Within PBEsol on HSE06 geometries, Mg on C's site next to Sn on C's site in C (Fd-3m) (charge +2, spin 1, about C3v symmetry, nucleus: C with 3 C at 1.50 to 1.51 Å and 1 Sn at 2.01 Å, with the most spin, mean of 3 alike) (remark: probably depends on the cell's size) is found to have an isotropic ¹³C hyperfine coupling constant of 10.7 MHz, an anisotropic ¹³C HFC A$_{aniso}$ (A∥ = A$_{iso}$ + 2A_aniso) of 10.5 MHz and an atomic spin population (Voronoi partitioning) of 0.177 electrons.
Within HSE06 hybrid DFT, a platinum interstitial in 4H-SiC (P6$_{3}$mc) (4H polytype, charge +1, spin 1/2, about C1 symmetry, nucleus: C with 4 Si at 1.84 to 2.04 Å and 1 Pt at 2.18 Å, 3.38 Å from the atom with the most spin) is found to have an isotropic ¹³C hyperfine coupling constant of 2.36 MHz, an anisotropic ¹³C HFC A$_{aniso}$ (A∥ = A$_{iso}$ + 2A_aniso) of 5.31 MHz, an atomic spin population (Voronoi partitioning) of 0.049 electrons, an integrated s spin density inside the atomic PAW sphere of 0.001 electrons and an atomic p spin population ρ$_{p}$ (PAW sphere) of 0.026 electrons.